1. amorphous SiO2 surface bearing 4.1 OH groups per nm², reaction C6H6O3P* + H* → PhPO3H2 at a full inhibitor layer of phenylphosphonic acid (bound by PhPO3H2 + OH* → PC6H6O3* + H2O; 3.4 per nm²), 1.45 nm² cell: r2SCAN+rVV10 (remark: this method missed its lab check on layers' densities and losses; one patch of a glass that a learned potential made; the slab has a lower form) heat of reaction at the DFT energy level (ΔE), to adsorbed products 2.26 eV, reaction energy to the separated products 3.72 eV, energy cost of desorbing the volatile by-product 1.46 eV
2. amorphous HfO2 surface bearing 6.7 OH groups per nm², reaction [C4H7O2]* + HfCl4 → Cl* + [C4H7O2]HfCl3* at a full inhibitor layer of butanoic acid (bound by nPrCOOH + OH* → C4H7O2* + H2O; 5.0 per nm²), 1.19 nm² cell: r2SCAN+rVV10 (remark: not checked against measurements; in the adsorbed product the ligand only bridges to the surface; one patch of a glass that a learned potential made) reaction energy to the adsorbed products, relative to the separated reactants -0.23 eV
3. clean Cu(110), reaction Ru(tmm)(CO)3 → Ru(CO)3* + tmm* (Ru(tmm)(CO)3 = tricarbonyl(trimethylenemethane)ruthenium), 1.08 nm² cell: optB88-vdW//r2SCAN+rVV10 (remark: not checked against measurements) reaction energy from the separated reactants to the adsorbed products, with the surface annealed -2.37 eV
4. bare TiN(100), reaction [C8H17O3P]H* + MoCl5 → [C8H17O3P]MoCl4* + HCl at a full inhibitor layer of octylphosphonic acid (bound by OctPO3H2 → PC8H18O3* + ½ H2; 5.0 per nm²), less one molecule per cell,, 1.78 nm² cell: r2SCAN+rVV10 (remark: not checked against measurements) reaction energy to the adsorbed products, relative to the separated reactants -1.20 eV
5. Si(100)-(2×1), with one H on each dimer atom, carrying the product of Mo(PhEt)2 → Mo(PhEt)* + PhEt (with further changes of bonds), reaction MoH2(PhEt)* + H2 → MoH2(H2)* + PhEt, 1.18 nm² cell: optB88-vdW//r2SCAN+rVV10 (remark: not checked against measurements; the precursor's own reaction is doubtful) ΔE_rxn (separated reactants → separated products, surface annealed) 2.47 eV
6. Cu2O(100) with 5.6 bridging OH/nm² (model of native copper oxide), reaction [C5H7O2]* + HfCl4 → Cl* + [C5H7O2]HfCl3* at a full inhibitor layer of acetylacetone (enol) (bound by Hacac + OH* → C5H7O2* + H2O; 2.8 per nm²), less one molecule per cell,, 1.43 nm² cell: optB88-vdW//r2SCAN+rVV10 (remark: not checked against measurements; in the adsorbed product the ligand only bridges to the surface) reaction energy to the adsorbed products, relative to the separated reactants -1.34 eV
7. amorphous MoO3 with 4.1 OH per nm² (a model of molybdenum's native oxide), carrying the product of Mo(cht)(CO)3 → Mo(cht)(CO)2* + CO, reaction Mo(cht)(CO)2* + H2 → Mo(cht)(CO)(H2)* + CO, 1.46 nm² cell: rev-vdW-DF2//r2SCAN+rVV10 (remark: not checked against measurements; one patch of a glass that a learned potential made; the precursor's own reaction is doubtful) reaction energy to the fully separated products, referenced to the separated reactants 1.03 eV
8. bare Mo(110), reaction C5H4N* + H2 → pyridine + H* at a full inhibitor layer of pyridine (bound by pyridine → C5H4N* + ½ H2; 4.6 per nm²), 1.54 nm² cell: r2SCAN+rVV10 (remark: this method missed its lab check on layers' densities and losses) reaction energy to the adsorbed products, relative to the separated reactants 0.46 eV, reaction energy to the fully separated products, referenced to the separated reactants 0.96 eV, energy cost of desorbing the volatile by-product 0.50 eV
9. clean W(110), reaction C3H7O* → C3H7* + O* at a full inhibitor layer of isopropanol (bound by iPrOH → C3H7O* + ½ H2; 4.0 per nm²), 1.48 nm² cell: rev-vdW-DF2//r2SCAN+rVV10 (remark: r2SCAN+rVV10 missed its lab check on layers' densities and losses; the products may lie far above their lowest places) heat of reaction at the DFT energy level (ΔE), to adsorbed products -0.67 eV
10. amorphous Si3N4 with 4.3 NH2 and 4.3 NH per nm², reaction N-H* + MoO2Cl2 → N-MoO2Cl* + HCl at a full inhibitor layer of octylphosphonic acid (bound by OctPO3H2 + NH2* → PC8H18O3* + NH3; 4.3 per nm²), less one molecule per cell,, 1.16 nm² cell: r2SCAN+rVV10 (remark: not checked against measurements; its edge-sharing tetrahedra may be unusually reactive; one patch of a glass that a learned potential made; the reference layer relaxed to a lower form; the slab has a lower form) reaction energy to the adsorbed products, relative to the separated reactants 0.18 eV
11. amorphous Al2O3 with 7.2 OH per nm², reaction O-H* + MoCl5 → O-MoCl4* + HCl at a full inhibitor layer of octylphosphonic acid (bound by OctPO3H2 → OctPO3H2*; 4.5 per nm²), less one molecule per cell,, 1.11 nm² cell: r2SCAN+rVV10 (remark: not checked against measurements; a product has no bond to the surface, and might desorb; a surface atom is drawn up, over an unknown barrier; one patch of a glass that a learned potential made; the reference layer relaxed to a lower form; the slab has a lower form) reaction energy to the fully separated products, referenced to the separated reactants -0.85 eV
12. clean Ru(0001), reaction C8H17S* + H2 → OctSH + H* at a full inhibitor layer of 1-octanethiol (bound by OctSH → C8H17S* + ½ H2; 5.7 per nm²), 1.57 nm² cell: RPBE//r2SCAN+rVV10 (remark: r2SCAN+rVV10 missed its lab check on layers' densities and losses) reaction energy to the adsorbed products, relative to the separated reactants 0.92 eV, reaction energy to the fully separated products, referenced to the separated reactants -0.23 eV, energy cost of desorbing the volatile by-product -1.15 eV
13. bare Pt(111), reaction MoO2Cl2 → MoO2Cl* + Cl* at a full inhibitor layer of pyridine (bound by pyridine → C5H4N* + ½ H2; 4.2 per nm²), 1.67 nm² cell: optB88-vdW//r2SCAN+rVV10 (remark: not checked against measurements; the inhibitors move aside, over an unknown barrier) reaction energy to the adsorbed products, relative to the separated reactants -0.54 eV
14. wurtzite CoO(0001) with 5.7 bridging OH per nm² (a model of cobalt's native oxide), reaction O-[C6H11]* + Ru(EtCp)2 → O-Ru(EtCp)* + [C6H11]EtCp* (Ru(EtCp)2 = bis(ethylcyclopentadienyl)ruthenium) at a full inhibitor layer of 3-hexyne (bound by hexyne + H* → C6H11*; 2.8 per nm²), less one molecule per cell,, 1.40 nm² cell: HSE06-D3(BJ)//r2SCAN+rVV10 (remark: not checked against measurements) reaction energy to the adsorbed products, relative to the separated reactants 1.36 eV
15. clean distorted cubic-phase TaN(100), reaction HfCp(NMe2)3 → C11H22HfN3* + H* (by C-H scission, on the surface's metal atoms; HfCp(NMe2)3 = (cyclopentadienyl)tris(dimethylamido)hafnium), 1.54 nm² cell: RPBE//r2SCAN+rVV10 (remark: not checked against measurements; a structure isn't fully relaxed; its electronic state is in doubt; the ideal slab's distortion is peculiar to this cell) reaction energy to the adsorbed products, relative to the separated reactants -0.03 eV
16. amorphous Si2N2O with 1.7 NH2, 3.4 OH and 3.4 NH per nm², reaction N-H* + Ru(dmbd)(CO)3 → N-Ru(CO)3(dmbd·H)* (Ru(dmbd)(CO)3 = tricarbonyl(2,3-dimethylbutadiene)ruthenium), 1.18 nm² cell: optB88-vdW//r2SCAN+rVV10 (remark: not checked against measurements; its edge-sharing tetrahedra may be unusually reactive; one patch of a glass that a learned potential made; the slab has a lower form) reaction energy to the adsorbed products, relative to the separated reactants 0.47 eV